Computed values

PBEsol predicts that SnSi2 (Imm2) has a lowest q = 0 optical phonon frequency ν$_{opt}$ (minus sign if imaginary) of 66.52 cm⁻¹, a Tr(κ$_{L}$)/3 at 300 K of 40.85 W m-1 K-1 and a κ$_{l}$,avg (300 K, no isotope scattering) of 47.41 W m-1 K-1.
MACE-MPA-0 (machine-learned potential) gives Ti6InBi (P-6m2) a lowest q = 0 optical phonon frequency ν$_{opt}$ (minus sign if imaginary) of 65.27 cm⁻¹.
HSE06 predicts that tetragonal Ti$_{2}$ZnAl (P4/mmm) has a lowest q = 0 optical phonon frequency ν$_{opt}$ (minus sign if imaginary) of 154.7 cm⁻¹.
PBEsol predicts that cubic V$_{2}$WMo (Fm$\bar{3}$m) (keeping the Ta$_{2}$WMo lattice) has a lowest q = 0 optical phonon frequency ν$_{opt}$ (minus sign if imaginary) of 138.2 cm⁻¹.
r2SCAN gives Ga2Sb (P63/mmc) (-1.2% uniaxial strain along [0001]) (remark: doubtful) a lowest q = 0 optical phonon frequency ν$_{opt}$ (minus sign if imaginary) of -53.81 cm⁻¹.
r2SCAN gives orthorhombic Ga$_{2}$InAsSb$_{2}$ (Imm2) (+4.5% [001] uniaxial strain) a lowest q = 0 optical phonon frequency ν$_{opt}$ (minus sign if imaginary) of 47.59 cm⁻¹.
PET-OMAD-S (machine-learned potential) gives tetragonal SrYZn (I4/mmm) a lowest q = 0 optical phonon frequency ν$_{opt}$ (minus sign if imaginary) of 64.00 cm⁻¹.
r2SCAN gives zhangpeishanite (BaFCl) (shear strain of +3.6% between the [001] and [110] directions) a lowest q = 0 optical phonon frequency ν$_{opt}$ (minus sign if imaginary) of 81.79 cm⁻¹, a mean clamped-ion dielectric constant of 2.816 and an orientationally averaged refractive index in the long-wavelength limit of 1.678. Measurements on unstrained BaFCl (tetragonal, P4/nmm) find a refractive index of 1.64 (at 589 nm).
PET-OMat-S (machine-learned potential) predicts that orthorhombic Nb$_{6}$Cu$_{3}$Ag (Amm2) ((010) in-plane biaxial strain of -0.75%) has a lowest q = 0 optical phonon frequency ν$_{opt}$ (minus sign if imaginary) of 45.24 cm⁻¹.
PET-MAD-S 1.6 (machine-learned potential) gives tetragonal HfRuN (P4/nmm) a lowest q = 0 optical phonon frequency ν$_{opt}$ (minus sign if imaginary) of 92.13 cm⁻¹.
PET-OMAD-S (machine-learned potential) predicts that cubic Au$_{4}$In$_{7}$Cu (P$\bar{4}$3m) has a lowest q = 0 optical phonon frequency ν$_{opt}$ (minus sign if imaginary) of 29.23 cm⁻¹.
PBEsol gives tetragonal YSi$_{2}$NbO$_{8}$ (I$\bar{4}$) a lowest q = 0 optical phonon frequency ν$_{opt}$ (minus sign if imaginary) of 170.1 cm⁻¹, a mean clamped-ion dielectric constant of 4.947, a Tr(κ$_{L}$)/3 at 300 K of 9.605 W m-1 K-1, a 300 K lattice thermal conductivity (LTC) transverse to the c axis of 11.00 W m-1 K-1, a c-axis phonon thermal conductivity κ$_{ph}$ at T = 300 K of 6.812 W m-1 K-1 and a κ$_{l}$,avg (300 K, no isotope scattering) of 9.616 W m-1 K-1.
r2SCAN predicts that rhombohedral SrNiAuAg (R3m) has a lowest q = 0 optical phonon frequency ν$_{opt}$ (minus sign if imaginary) of 65.90 cm⁻¹.
r2SCAN gives Li2InAlSeS3 (P1) (+0.8% biaxial strain in the (001) plane) a lowest q = 0 optical phonon frequency ν$_{opt}$ (minus sign if imaginary) of 90.45 cm⁻¹.
PBEsol gives tetragonal Sr$_{2}$RhAg (P4/mmm) a lowest q = 0 optical phonon frequency ν$_{opt}$ (minus sign if imaginary) of 72.77 cm⁻¹.
GFN1-xTB (tight binding) gives SiGe (P3m1) (+4.5% biaxial strain in the (0001) plane, other dimensions held) a lowest q = 0 optical phonon frequency ν$_{opt}$ (minus sign if imaginary) of 49.30 cm⁻¹.